First-principles data

* Br2ClSc in P1: PET-OMat-S+D3(BJ) (machine-learned potential) formation energy -2.15 eV per atom
* AuKS in Pnma: r2SCAN+SOC formation energy -0.87 eV per atom
* YNiBi in P63/mmc: mBEEF formation energy -0.66 eV per atom
* PdNiCuSn in I-4m2: DFT (PBEsol) formation energy -0.28 eV per atom